First-principles data

V_O + H near the interface of amorphous SiO2 on single-layer MoS2, 1.8 Å into the a-SiO2 from interface 1
functional: r2SCAN+rVV10
remark: one site in one model; not checked against measurements
passivation reaction energy (negative if exothermic) exchanging atoms with H2 molecules (Fermi level at mid-gap of monolayer MoS2): -0.37 eV